{"compound": "Ca4O11Ti4", "space_group": "P1", "method": "r2SCAN", "net magnetic moment μ [μB per atom]": 0.1}
{"compound": "In3S6Sc", "space_group": "R3", "method": "r2SCANh", "net magnetic moment μ [μB per atom]": 0.0}
{"compound": "InScTe3", "space_group": "Cmc2_1", "method": "optB86b-vdW", "net magnetic moment μ [μB per atom]": 0.0}
{"compound": "InLuPt", "space_group": "P-62m", "method": "r2SCAN", "net magnetic moment μ [μB per atom]": 0.0}
{"compound": "F5SbSr", "space_group": "Pbcm", "method": "r2SCAN+rVV10", "net magnetic moment μ [μB per atom]": 0.0}
{"compound": "C2F6Te2", "space_group": "P2_1/c", "method": "r2SCAN+D4", "net magnetic moment μ [μB per atom]": 0.0}
{"compound": "B4Fe2Mn", "space_group": "Immm", "method": "r2SCAN", "net magnetic moment μ [μB per atom]": 0.0}
{"compound": "murdochite-type MnNi6O8", "method": "HSE06", "remark": "the magnetic order is undecided", "net magnetic moment μ [μB per atom]": 0.2}
{"compound": "Mn2ZnGa", "space_group": "P4/mmm", "method": "r2SCAN", "net magnetic moment μ [μB per atom]": 0.0}
{"compound": "O6SnTi2", "space_group": "P2_1/c", "method": "r2SCAN", "net magnetic moment μ [μB per atom]": 0.0}
{"compound": "Cu3MgV4O14", "space_group": "P1", "method": "r2SCAN+U", "remark": "the magnetic order is undecided", "net magnetic moment μ [μB per atom]": 0.0}
{"compound": "rutile niobium dioxide", "method": "r2SCAN", "net magnetic moment μ [μB per atom]": 0.0}
{"compound": "Fe6Ge6Na", "space_group": "Immm", "method": "r2SCAN", "net magnetic moment μ [μB per atom]": 0.0}
{"compound": "ZnMnO3", "space_group": "R-3", "method": "r2SCAN+U", "net magnetic moment μ [μB per atom]": 0.6}
{"compound": "Cl6Li3Tl", "space_group": "R3", "method": "r2SCAN", "net magnetic moment μ [μB per atom]": 0.0}
{"compound": "BaLaMgO6Ru", "space_group": "I-4", "method": "r2SCAN+rVV10", "net magnetic moment μ [μB per atom]": 0.0}
{"compound": "Ti4TaB6", "space_group": "Cmmm", "method": "r2SCAN", "net magnetic moment μ [μB per atom]": 0.0}
{"compound": "BaMo2O9Se", "space_group": "P2_1", "method": "r2SCAN", "net magnetic moment μ [μB per atom]": 0.0}
{"compound": "strontium selenate", "space_group": "I4_1/a", "method": "r2SCAN", "net magnetic moment μ [μB per atom]": 0.0}
{"compound": "SrFe2OSe2", "space_group": "Pmmn", "method": "r2SCAN", "net magnetic moment μ [μB per atom]": 0.0}
{"compound": "BaPdS2", "space_group": "Cmcm", "method": "r2SCAN", "net magnetic moment μ [μB per atom]": 0.0}
{"compound": "AgGaTe3Zn", "space_group": "Cm", "method": "r2SCAN+rVV10", "net magnetic moment μ [μB per atom]": 0.0}
{"compound": "N6Sc5Y", "space_group": "C2/m", "method": "r2SCAN", "net magnetic moment μ [μB per atom]": 0.0}
{"compound": "NSnTi3", "space_group": "Pm-3m", "method": "r2SCAN", "net magnetic moment μ [μB per atom]": 0.6}